Computed values

Q: What does r²SCAN give for Nb5Te4 in I4/m?
A: The density of states within about 0.4 eV of the Fermi level is 0.596 states/eV per atom.

Q: What does MVS give for Al substituting for Ag in Ag3AsO4 in P-43n (16.7% Al) (remark: doubtful: the average over energy may be far from the value at the Fermi level itself, and can even change the other way)?
A: The density of states within about 0.4 eV of the Fermi level is 0.272 states/eV per atom.

Q: What does GGA-PBEsol give for monoclinic Ge₈Ni₇Pt in Cm?
A: The density of states within about 0.4 eV of the Fermi level is 0.318 states/eV per atom.

Task: estimate the GGA-PBEsol result for tetragonal CoIrPt in I4mm.
Answer: density of states within about 0.4 eV of the Fermi level 1.244 states/eV per atom and largest spin moment on one atom 1.578 μB

Task: estimate the r²SCAN result for hexagonal Cr₃Nb₃Ta in P6mm.
Answer: density of states within about 0.4 eV of the Fermi level 0.869 states/eV per atom and energy of mixing from Ta4Cr3 and Nb4Cr3 in the P6/mmm structure 1.143 meV/atom

Task: estimate the DFT-LDA result for tetragonal AgAl₄CoNi₂ in P4/mmm.
Answer: density of states within about 0.4 eV of the Fermi level 0.502 states/eV per atom and largest spin moment on one atom 0.000 μB

Q: What does HSE give for MgLa2Zn in Fm-3m?
A: The density of states within about 0.4 eV of the Fermi level is 0.787 states/eV per atom.

Task: estimate the r²SCAN+rVV10 result for a neutral vacant Ru site (Va_{Ru}) in tetragonal Ag₂RuSc₃ in P4/mmm (24 atoms per supercell).
Answer: density of states within about 0.4 eV of the Fermi level 0.721 states/eV per atom

Task: estimate the HISS result for Mn-site Co (Co_{Mn}) (14-fold site) in tetragonal Al₂Ir₂Mn₃Ti in P4̄m2 (1 out of 12).
Answer: density of states within about 0.4 eV of the Fermi level 0.227 states/eV per atom, spin polarisation near the Fermi level 54.20 %, net spin moment of the cell 48 μB and largest spin moment on one atom 4.182 μB

Q: What does optPBE-vdW give for a neutral Pt-on-P antisite in Sc6PtP2Se3 in P-1 (36-atom cell)?
A: The density of states within about 0.4 eV of the Fermi level is 0.534 states/eV per atom.

Task: estimate the r²SCAN result for a neutral vacant La site (Va_{La}) in hexagonal LaP₂Pt₂Sr in P6₃/mmc (36 atoms per supercell).
Answer: density of states within about 0.4 eV of the Fermi level 0.378 states/eV per atom

Q: What does r²SCAN give for La substituting for Y (14-fold site) in Y6AuAg5 in P2/m (1 in 12)?
A: The density of states within about 0.4 eV of the Fermi level is 0.686 states/eV per atom.

Q: What does GFN1-xTB (tight binding) give for a two-dimensional structure of Mo₃NbS₄Se₄?
A: The density of states within about 0.4 eV of the Fermi level is 0.536 states/eV per atom.

Q: What does r²SCAN give for cubic Al₂OSc₆ in Fm3̄m?
A: The density of states within about 0.4 eV of the Fermi level is 0.962 states/eV per atom, the shear modulus (Hill average) is 50.87 GPa, the Young's modulus (Hill average) is 127.0 GPa, the elastic constant C11 is 127.9 GPa, the elastic constant C12 is 61.89 GPa and the elastic constant C44 is 67.96 GPa.

Task: estimate the GGA-PBEsol result for P substituting for Se in Sc3Bi2Se in C2/m (1 in 6).
Answer: density of states within about 0.4 eV of the Fermi level 0.438 states/eV per atom

Q: What does HSE give for Fe substituting for Co in TiCoSi in P-62m (1 in 9)?
A: The density of states within about 0.4 eV of the Fermi level is 0.341 states/eV per atom.

Task: estimate the rMS-RPBEl result for HfTi2MoN4 in P-3m1.
Answer: density of states within about 0.4 eV of the Fermi level 0.444 states/eV per atom

Q: What does r²SCAN give for Ru substituting for Ir in V6IrNi in Pm-3 (1 in 4)?
A: The density of states within about 0.4 eV of the Fermi level is 0.931 states/eV per atom.

Q: What does AM05 give for a neutral vacant Ba site (Va_{Ba}) (site 2 of 2) in trigonal Ba₃Nb₂O₉Sc in P3̄m1 (45 atoms per supercell) (remark: doubtful: the average over energy may be far from the value at the Fermi level itself, and can even change the other way)?
A: The density of states within about 0.4 eV of the Fermi level is 0.150 states/eV per atom.

Task: estimate the r²SCAN result for Ti-site Ta (Ta_{Ti}) in L21 AlCo₂Ti (1 out of 8).
Answer: density of states within about 0.4 eV of the Fermi level 0.338 states/eV per atom, spin polarisation near the Fermi level 87.17 %, net spin moment of the cell 9 μB and largest spin moment on one atom 0.877 μB

Task: estimate the GGA-PBEsol result for the (010) facet of orthorhombic Lu₂Pt in Pnma (9.2 Å thick film).
Answer: density of states within about 0.4 eV of the Fermi level 0.920 states/eV per atom

Task: estimate the DFT-LDA result for a neutral O vacancy in Zn3GaO4 in I-42m (32-atom cell).
Answer: density of states within about 0.4 eV of the Fermi level 0.094 states/eV per atom

Task: estimate the HSE03 result for Ti-site Zr (Zr_{Ti}) (site 2 of 4) in rhombohedral C₃N₄Ti₇ in R3̄m (14.3% Zr-doped).
Answer: density of states within about 0.4 eV of the Fermi level 0.260 states/eV per atom

Q: What does optB88-vdW give for a neutral Ti vacancy in TiPt2Al in P4/mmm (32-atom cell)?
A: The density of states within about 0.4 eV of the Fermi level is 0.696 states/eV per atom.

Task: estimate the HSE result for Ir3CoSi2 in Pmc21.
Answer: density of states within about 0.4 eV of the Fermi level 0.355 states/eV per atom, spin polarisation near the Fermi level 15.83 % and largest spin moment on one atom 1.644 μB

Q: What does GGA-PBEsol give for Mn3Fe6Si2Ge in Immm?
A: The density of states within about 0.4 eV of the Fermi level is 0.819 states/eV per atom, the spin polarisation near the Fermi level is 82.22 %, the shear modulus (Hill average) is 76.43 GPa, the Young's modulus (Hill average) is 208.6 GPa, the highest zone-centre vibration of the computed cell is 364.3 cm⁻¹ and the largest spin moment on one atom is 2.458 μB.

Task: estimate the r²SCAN result for W substituting for Nb in a sheet of Nb3Br8 (1 in 9) (remark: doubtful: the average over energy may be far from the value at the Fermi level itself, and can even change the other way).
Answer: density of states within about 0.4 eV of the Fermi level 0.217 states/eV per atom

Task: estimate the HSE result for B-site Se (Se_{B}) in AlB2-type tantalum diboride in P6/mmm (1 out of 16).
Answer: density of states within about 0.4 eV of the Fermi level 0.301 states/eV per atom

Q: What does GGA-PBEsol give for monoclinic MoN₃Zr₂ in C2/m?
A: The density of states within about 0.4 eV of the Fermi level is 0.324 states/eV per atom.

Q: What does r²SCAN+SOC give for a neutral Mo antisite on the W site (Mo_{W}) in hexagonal C₃Mo₂W in P6̄2m (36 atoms per supercell)?
A: The density of states within about 0.4 eV of the Fermi level is 0.199 states/eV per atom.

Task: estimate the GGA-PBEsol result for vanadium-site Pb (Pb_{V}) in A15 IrV₃ in Pm3̄n (1 out of 24).
Answer: density of states within about 0.4 eV of the Fermi level 0.834 states/eV per atom

Task: estimate the BEEF-vdW result for Cr-site Mn (Mn_{Cr}) (site 1 of 2) in orthorhombic chrome carbide in Cmcm (1 out of 18).
Answer: density of states within about 0.4 eV of the Fermi level 0.811 states/eV per atom